When the (V_{O}–W_{Hf}) defect complex in m-HfO2 (O site with Hf coordination number 4 and average bond distance 2.20 Å, supercell moment 1 μB for charge +1, 2 μB for charge 0) is calculated with DD-r2SCAN (remark: the host also self-traps holes; such values missed their lab check), the emission linewidth at 0 K for hole capture by the 0 charge state is 0.49 eV.